Simulation summary

r2SCAN gives the (101) surface plane of orthorhombic rhodium germanide a work function Φ of 4.86 eV. r2SCAN predicts that Cs2AgNbS4 (Fddd) has an electronic contribution to the dielectric constant from r2SCAN of 3.76. HSE06 predicts that defect chalcopyrite HgAl2Te4 has a theoretical direct gap E_g^dir of 1.92 eV and a bandgap calculated with spin–orbit coupling (SOC) of 1.63 eV. r2SCAN gives the (001) surface plane of LaTi2Ir2 (I4/mmm) a work function Φ of 2.80 eV.